Simulation summary

Formula	Space group	System	Method	Result
cubic double perovskite strontium aluminum tantalate	-	In-for-Ta substitution (InTa), substitution level 1/4	DFT-r2SCAN	a-axis lattice constant 7.844 angstrom; mean dopant-site bond length (CN = 6) 2.105 angstrom; volumetric strain based on volume per atom 1.934 %
chalcopyrite lithium gallium telluride	I-42d, No. 122	-	PET-MAD-S 1.6 (machine-learned potential)	V/N 29.9 A^3/atom
ε-tungsten semicarbide	-	Sb-for-W substitution (SbW), substitution level 1/18	DFT-PBEsol	substitution energy 4.02 eV
Nb3GeC	Cmcm, No. 63	-	MS-B86bl	DOS within ~0.4 eV of EF 0.423 states/eV per atom